DFT (r2SCAN) gives a Ga atom (bonded to 5 O; 3.38 Å from the defect) at an O vacancy (charge +2; the missing O was bonded to 2 Ga and 1 Zn; nearest metals Ga at 2.3 Å, Zn at 2.6 Å, Ga at 3.0 Å, Ga at 3.4 Å and Zn at 3.4 Å) in amorphous InGaZnO4 (a-InGaZnO4) (remark: such values missed their lab check; a learned potential made the glass) a quadrupole coupling C_Q of ⁷¹Ga of 8.2 MHz and a field-gradient asymmetry η of 0.58.